[r2SCAN meta-GGA] Fe2NiW (space group P4/mmm): average volume per atom = 12 Å3/atom
[r2SCAN+D3(BJ)-ATM] Nb2TiVO8 (space group Cmmm): magnetic moment per atom = 0.2 μB per atom
[DFT-LDA] ZrNiCuSi2(100) surface (space group I-4m2), 5.6 Å film: D(E) averaged from about 0.2 eV below to about 0.2 eV above EF = 0.942 states/eV per atom
[r2SCAN+D3(BJ)] Nb2RhS6 (space group C2/m): calculated band-gap energy = 0.0 eV
[r2SCAN meta-GGA] InSb3Se6(010) surface (space group P21/m), 4.1 Å film: electron affinity = 3.8 eV
[r2SCAN meta-GGA] Pd8AuSn2 (space group Immm), (010) surface, 10.8 Å film: surface energy γ = 1.5 J m⁻²
[SevenNet-l3i5 (machine-learned potential)] SrIr2In2 (space group I4/mmm): lowest zone-center optical phonon frequency (negative if imaginary) = 60.66 cm^-1
[HSE06 hybrid DFT] CaRh2Ge2 (space group I4/mmm), Zr_{Ca} center, 1 in 5: substitutional energy = 0.8 eV
[HSE06 hybrid DFT] Ti2V10CrMo3 (space group Pmmm): average volume per atom = 14 Å3/atom
[r2SCAN+D3(BJ)-ATM] SrMgZnGa2(100) surface (space group I-4m2), 4.4 Å film: surface energy γ = 1.0 J m⁻²
[HSE06 hybrid DFT] TiIr2In (space group P4/mmm), (110) surface, 4.2 Å film: work function φ = 4.6 eV
[Stillinger-Weber (force field)] CdHgSSe (space group P3m1): single-crystal elastic constant C44 = 25.76 GPa, polycrystalline Poisson's ratio ν (Hill average) = 0.287, longitudinal sound velocity vl (polycrystalline) = 3.782 km/s, aggregate shear-wave velocity VS = 2.066 km/s, Debye temperature from elastic constants = 230.2 K
[r2SCAN meta-GGA] InAl3B4As8 (space group Cm), As_{B}× center (site 2 of 4), 48-atom cell: avg. 1NN radial relaxation around the defect (+ outward, − inward) = 0.331 angstrom, largest displacement magnitude among host-lattice atoms = 0.386 angstrom
[r2SCAN meta-GGA] Zr2FeAl3 (space group R-3m): D(E) averaged from about 0.4 eV below to about 0.4 eV above EF = 0.711 states/eV per atom, spin polarization near the Fermi level = 6.89 %, maximum site-projected spin moment = 2.636 μB
[r2SCAN meta-GGA] GeTe, V_{Ge}× center in a sheet, 32-atom cell (remark: doubtful): work function φ = 5.3 eV
[TPSS] Ir3PtCu4 (space group C2/m), Ag_{Ir} center (next to 8 Cu, 2 Ir and 2 Pt), 16.7% Ag: D(E) averaged from about 0.4 eV below to about 0.4 eV above EF = 0.896 states/eV per atom